With r2SCAN, we obtain for the 151Eu nuclear gamma resonance (NGR) spectrum of AtEuF5Pb2 (P4/nmm) a Eu isomer shift relative to EuF3 of -15.7 mm/s, an e²qQ for Eu of 5.79 mm/s, a V_zz(Eu) of 4.60 ×10²¹ V/m² and an asymmetry parameter η of the Eu EFG tensor of 0.00.